According to GGA-PBEsol, a neutral Hf vacancy defect in monoclinic ordered Hf₀.₅Ti₀.₅O₂ (#4) (24-atom supercell, elemental reference states) (remark: doubtful: the run may have ended in a false, metastable or unconverged electronic or spin state) has a defect formation energy of 16.03 eV. According to DFT-LDA, a neutral Ge vacancy defect (4-fold site) in gamma-Ge₃N₄ (#227) (Ge-rich limit, 28-atom supercell) (remark: doubtful: it includes the strain energy of another functional's geometry) has a defect formation energy of 8.64 eV. At the GGA-PBE level, a neutral Te vacancy (next to 4 Mg) in Mg3MnTe4 (P-4m2) (32-atom cell, from the pure elements) shows a defect formation energy of 3.59 eV. At the GGA-PBEsol level, a neutral N vacancy defect (next to 6 Hf) in orthorhombic ordered Hf₁.₅Zr₀.₅CN (#25) (32-atom supercell, elemental reference states) shows a defect formation energy of 3.79 eV. According to GGA-PBE, a neutral N vacancy defect (next to 3 Sn and 1 Zn) in rhombohedral ZnSnN₂ (#160) (28-atom supercell, elemental reference states) has a defect formation energy of 1.25 eV. At the DFT-LDA level, a neutral Te vacancy defect in tetragonal ordered CdTe₀.₅S₀.₅ (#115) (32-atom supercell, elemental reference states) (remark: doubtful: it includes the strain energy of another functional's geometry) shows a defect formation energy of 2.82 eV. According to GGA-PBEsol, a neutral Ga vacancy defect (site 2 of 3) in monoclinic ordered Ga₀.₅Al₀.₅N (#8) (24-atom supercell, elemental reference states) has a defect formation energy of 7.67 eV. At the GGA-PBEsol level, a neutral Si vacancy defect (site 1 of 5) in monoclinic Sn₄Ge₃Si₅ (#8) (36-atom supercell, elemental reference states) shows a defect formation energy of 1.25 eV. According to PET-MAD-S 1.6 (machine-learned potential), a neutral Hf vacancy (next to 1 C and 5 N) in Hf4CN3 (Cmmm) (32-atom cell, from the pure elements) has a defect formation energy of 2.62 eV. According to r²SCAN, a neutral N vacancy defect (next to 3 Al and 1 In) in orthorhombic InAl₂N₃ (#36) (24-atom supercell, elemental reference states) has a defect formation energy of 5.05 eV. According to revPBE, a neutral Mg antisite on the Pb site in tetragonal MgPbO₂ (#129) (32-atom supercell, elemental reference states) (remark: doubtful: it includes the strain energy of another functional's geometry) has a defect formation energy of -2.23 eV. At the MACE-MPA-0 (machine-learned potential) level, a neutral Zn antisite on the Al site (next to 10 Al and 2 Zn) in monoclinic Zn₂Al₅ (#12) (Zn-rich limit, 35-atom supercell) shows a defect formation energy of 0.12 eV. According to r²SCAN, a neutral native P interstitial in trigonal GaAlNP (#156) (+0.8% biaxial (0001) strain, 32-atom supercell, elemental reference states) has a defect formation energy of 2.46 eV. At the DFT-LDA level, a neutral Li interstitial in Ge2SiN4 (I-42d) (28-atom cell, from the pure elements) (remark: doubtful: it includes the strain energy of another functional's geometry) shows a defect formation energy of 2.54 eV. At the DFT-LDA level, a neutral Sb antisite on the Bi site in tetragonal Rb₂Mg₂SbBi (#99) (24-atom supercell, elemental reference states) shows a defect formation energy of -0.29 eV. At the DFT-LDA level, a neutral Se antisite on the S site in hexagonal MoSSe (#187) (24-atom supercell, elemental reference states) (remark: doubtful: it includes the strain energy of another functional's geometry) shows a defect formation energy of 0.47 eV. At the GGA-PBE level, a neutral C vacancy defect (site 1 of 2) in hexagonal TaC (#186) (Ta-rich limit, 32-atom supercell) shows a defect formation energy of 1.21 eV. According to MACE-MPA-0 (machine-learned potential), a neutral Pt-on-Ag antisite in PtAg3 (Pm-3m) (32-atom cell, Ag-rich) has a defect formation energy of 0.14 eV. According to GGA-PBEsol, a neutral Sb vacancy defect in rhombohedral AlBNSb (#160) (28-atom supercell, elemental reference states) has a defect formation energy of 1.01 eV. According to r²SCAN+SOC, a neutral Se vacancy defect (site 1 of 3) in monoclinic Sn₄Ge₂Se₃Te₃ (#6) (24-atom supercell, elemental reference states) (remark: doubtful: it includes the strain energy of another functional's geometry) has a defect formation energy of 2.33 eV. At the r²SCAN level, a neutral Ru vacancy defect in 4H-BaRuO₃ (40-atom supercell, elemental reference states) (remark: doubtful: it includes the strain energy of another functional's geometry) shows a defect formation energy of 2.49 eV. At the PET-OMAD-S (machine-learned potential) level, a neutral In vacancy in InGaSbBi (R3m) (28-atom cell, from the pure elements) shows a defect formation energy of 0.87 eV. At the DFT-LDA level, a neutral Pb vacancy defect in rhombohedral SnPbSi₆ (#160) (32-atom supercell, elemental reference states) (remark: doubtful: it includes the strain energy of another functional's geometry) shows a defect formation energy of 2.62 eV. At the r²SCAN+D3(BJ) level, a neutral Sb vacancy defect (site 1 of 2) in monoclinic ordered BiSbS₀.₅Te₂.₅ (#8) (30-atom supercell, elemental reference states) (remark: doubtful: it includes the strain energy of another functional's geometry) shows a defect formation energy of 2.61 eV. At the GGA-PBEsol level, a neutral S antisite on the Se site in tetragonal ordered CdS₀.₅Se₀.₅ (#123) (32-atom supercell, elemental reference states) shows a defect formation energy of -0.21 eV. At the optB88-vdW level, a neutral Te vacancy defect (3-fold site) in rhombohedral GeBi₂Te₄ (#166) (28-atom supercell, elemental reference states) shows a defect formation energy of 1.56 eV. According to GGA-PBEsol, a neutral Ge vacancy in C54 TiGe2 (Fddd) (36-atom cell, Ge-rich) has a defect formation energy of 1.92 eV. According to MACE-MPA-0 (machine-learned potential), a neutral Al antisite on the In site in rhombohedral InAlO₃ (#155) (40-atom supercell, elemental reference states) has a defect formation energy of -3.34 eV. At the PET-OMAD-S (machine-learned potential) level, a neutral Sn antisite on the Si site (next to 3 Ge and 1 Si) in trigonal ordered Si₀.₅Ge₀.₂₅Sn₀.₂₅ (#156) (32-atom supercell, elemental reference states) shows a defect formation energy of 0.12 eV. According to GGA-PBEsol, a neutral Al vacancy defect (next to 4 P) in triclinic ordered In₀.₅Al₀.₅P₀.₇₅As₀.₂₅ (#1) (32-atom supercell, +0.5% in-plane biaxial strain, (001)-oriented in the ordered crystal's frame, pure-element reservoirs) has a defect formation energy of 4.92 eV. At the GGA-PBE level, a neutral Nb vacancy defect (6-fold site) in monoclinic ordered Ta₀.₅Nb₀.₅N (#8) (24-atom supercell, elemental reference states) shows a defect formation energy of 3.89 eV. According to GGA-PBEsol, a neutral Mo antisite on the Ta site in tetragonal ordered Nb₀.₅Ta₀.₅Mo (#139) (-3% biaxial (001) strain, 32-atom supercell, elemental reference states) has a defect formation energy of 0.11 eV.